Computed values

DFT-r2SCAN run on Cs2TeF7 [C2/c] finished: mean Bader basin volume (Cs) = 35.8 Å³, mean Bader basin volume (Te) = 10.4 Å³, mean Bader basin volume (F) = 15.7 Å³